Q: What does r²SCAN give for monoclinic yttrium pentaphosphide in P2_1/m, No. 11 (under uniaxial strain of +1.6% in the [010] direction)?
A: The computed E_gap is 0.34 eV.

Task: estimate the r²SCAN result for BaSr2CaPt in P4/mmm.
Answer: electron-phonon resistivity at 300 K 28.1 μΩ-cm

Task: estimate the SG4 result for trigonal Sc2InGaO6 in P-3m1, No. 164.
Answer: hole conductivity effective mass (directional harmonic mean) 0.683 m_0, shear modulus (VRH average) 43.35 GPa, Young's modulus (Voigt–Reuss–Hill average) 119.7 GPa, elastic constant C11 248.1 GPa and elastic constant C12 208.7 GPa

Q: What does r²SCAN give for cubic Mn2CoGe in F-43m, No. 216 (+1.5% [110]/[001] shear strain) (remark: doubtful: the run may have ended in a false, metastable or unconverged electronic or spin state)?
A: The average nearest-neighbor distance is 2.552 Å, the d_min(Co–first shell) is 2.545 Å and the maximum distance from Co to its first-shell neighbors is 2.610 Å.

Q: What does AM05 give for orthorhombic ordered Na0.5Li0.5Cl in Amm2, No. 38 (remark: doubtful: it includes the strain energy of another functional's geometry)?
A: The alloy formation enthalpy from the P63/mmc parent compounds LiCl and NaCl is 41.72 meV per atom.

Q: What does PBEsol give for trigonal Al3NPAs in P3m1, No. 156 (+2% [1-100] uniaxial strain, lateral dimensions fixed)?
A: The lowest optical-branch frequency at the BZ center (negative for an imaginary mode) is 48.67 cm-1.

Q: What does RS-DDH give for W3S5Se in P3m1?
A: The computed Eg^dir is 1.755 eV.

Q: What does LDA give for tetragonal TiAu2Zn in P4/mmm, No. 123 (lattice fixed to that of ScAu2Zn)?
A: The magnetic moment is 0.17 μB per atom.

Q: What does SevenNet-l3i5 (machine-learned potential) give for orthorhombic ordered CdS0.25Se0.75 in Pmn2_1, No. 31?
A: The formation energy from the elements is -0.63 eV atom⁻¹.

Task: estimate the WC result for Tl4H3F in I4/mmm (on the lattice of K4H3F).
Answer: near-Fermi-level density of states (DOS, window half-width ≈ 0.2 eV) 0.163 states/eV per atom

Q: What does HSE06 give for BeZn4S3Te2 in R3m (+2% biaxial strain in the (10-10) plane, other dimensions held)?
A: The average nearest-neighbor distance is 2.411 Å, the d_min(Zn–first shell) is 2.360 Å and the maximum distance from Zn to its first-shell neighbors is 2.659 Å.

Q: What does WC give for half-Heusler ZrRuTe (under uniaxial strain of +2.4% in the [111] direction)?
A: The strain energy per atom is 6.063 meV per atom and the longitudinal stress in uniaxial tension (+) or compression (−) is 3.772 GPa.

Task: estimate the N12 result for KRhSSe in R3m.
Answer: CBM effective mass 0.41 m_0

Task: estimate the PET-OMat-S (machine-learned potential) result for tetragonal ordered In0.6Al0.4As in I-4m2, No. 119.
Answer: average κL at 300 K 12.92 W/m-K, lattice thermal conductivity perpendicular to the c axis at 300 K 15.28 W/m-K and average lattice thermal conductivity of the isotopically pure crystal at 300 K 12.93 W/m-K

Q: What does optB88-vdW give for monoclinic NbVS5 in P2_1/m, No. 11 (remark: doubtful: it includes the strain energy of another functional's geometry)?
A: The alloy formation enthalpy from the P21/m parent compounds V2S5 and Nb2S5 is 15.83 meV per atom.

Task: estimate the r²SCAN result for CaRhO6Cl in P312.
Answer: formation energy from the elements -0.75 eV atom⁻¹